GaN, La replacing Ga, net charge +1, 1 unpaired e⁻, 1E20 defects/cc, free-carrier scattering omitted / HSE06 (partly with r²SCAN force constants) + T-matrix and Boltzmann transport (remark: the same calculation in r2SCAN missed its lab check on dopants that give free carriers; leaves out scattering by the defect's spin or reorientation; rough, as its electronic state depends on the k-points) / average defect scattering rate of 1 THz phonons from mass contrast alone 0.046 ns⁻¹ / average defect scattering rate of 1.5 THz phonons from mass contrast alone 0.27 ns⁻¹ / average defect scattering rate of 2 THz phonons from mass contrast alone 1.0 ns⁻¹ / average defect scattering rate of 3 THz phonons from mass contrast alone 12 ns⁻¹ / average defect scattering rate of 4 THz phonons from mass contrast alone 75 ns⁻¹ / average defect scattering rate of 6 THz phonons from mass contrast alone 27 ns⁻¹